First-principles data

crystal & symmetry & case & functional & result \\
\hline
HfMoN$_2$ & Pmmn & - & PET-OMat-S (machine-learned potential) & formation energy -1.03 eV/atom \\
Cu$_2$P$_2$Ti & P$\bar{3}$m1 & - & PET-OMAD-S (machine-learned potential) & second-order elastic constant C$_{44}$ 53.45 GPa; Poisson's ratio (Hill) 0.320; longitudinal sound speed in the polycrystalline material 6.270 km/s; shear sound speed (polycrystalline) 3.226 km/s; Debye characteristic temperature from elastic data 447.3 K \\
Al4P3As & R3m & - & GFN1-xTB (tight binding) & incompressibility 69 GPa \\
MgRh$_4$Sc & F$\bar{4}$3m & constrained to the MgLaRh$_4$ lattice & r²SCAN+rVV10 & near-Fermi-level density of states (DOS, window half-width ≈ 0.2 eV) 0.796 states/eV per atom \\